Calculations on MoO₂Cl₂ on bare θ-phase TaN(0001) terminating in Ta (adsorbed as the whole molecule, 1.12 per square nanometre) with r²SCAN+rVV10 (remark: partly dissociated, with a bond stretched by over 18%; the surface is metastable, as it has a lower form; at best metastable, as a reacted form is lower in r2SCAN+rVV10) yield a net Bader charge on the adsorbate of -2.45 e and a work function change on adsorption of -0.81 eV.
With r²SCAN+rVV10, we obtain for Cr(CO)6 adsorbed on bare α-Al2O3(0001) (coverage 0.73 per nm², intact) a net Bader charge on the adsorbate of -0.04 e and a vacuum level shift on adsorption of -1.32 eV.
Calculations on Ti(OMe)4 adsorbed on α-quartz SiO2(0001) with 9.7 geminal silanols per nm² (adsorbed as the whole molecule, 0.70 per square nanometre) with r²SCAN+rVV10 yield a net Bader charge on the adsorbate of 0.03 e and a vacuum level shift on adsorption of -0.42 eV.
Calculations on atomic Cl coadsorbed with 7.1 preadsorbed N atoms per nm² on Mo(110) (surface cell area 1.12 nm²) with rev-vdW-DF2 (remark: the layer rearranges into a higher form than its reference, and a lower one may exist) yield a net Bader charge on the adsorbate of -0.53 e, a work function change on adsorption of 0.01 eV and a highest harmonic wavenumber of the adsorbate of 255 cm-1.